Calculated properties

Q: What does PBEsol give for Si: silicon with 2 C and 1 O added, and 2 Si removed, structure 2c6983?
A: The E − E_initial is -2.22 eV.